At the rev-vdW-DF2 level, Cu(CH3N(CH2)CH2CH(CH3)O) adsorbed on Al/Cu-terminated θ-CuAl2(101) (remark: the surface itself rearranges) shows a shortest bond from adsorbate Cu to surface Al of 2.42 Å, a shortest bond from adsorbate Cu to surface Cu of 2.54 Å, a shortest bond from adsorbate C to surface Al of 2.43 Å, a shortest bond from adsorbate N to surface Al of 1.99 Å, a shortest bond from adsorbate O to surface Al of 1.82 Å and a shortest bond from adsorbate O to surface Cu of 2.07 Å.